According to r2SCAN+rVV10, ordered Rb0.5K0.5CaP [P4/nmm, tetragonal] has a net magnetic moment of 0.00 μB/atom.
At the DFT-r2SCAN level, Sm2Rh3Ga [R-3m] (remark: 4f moments left out) shows a net magnetic moment of 0.00 μB/atom.
At the HSEsol level, K2PdCl4 [P4/mmm] shows a net magnetic moment of 0.00 μB/atom.
According to DFT-r2SCAN, Rb2BaSn6 [P-31m, trigonal] has a net magnetic moment of 0.00 μB/atom.
At the DFT-r2SCAN level, Ra2TiTaO6 [Fm-3m] shows a net magnetic moment of 0.10 μB/atom.
At the DFT-r2SCAN level, Li4Ba3Sn8 [C2/m, monoclinic] shows a net magnetic moment of 0.00 μB/atom.
According to DFT-PBE, KCuMn3S4 [Ima2, orthorhombic] has a net magnetic moment of 0.00 μB/atom.
At the DFT-r2SCAN level, Mn2C [I41/amd] shows a net magnetic moment of 0.00 μB/atom.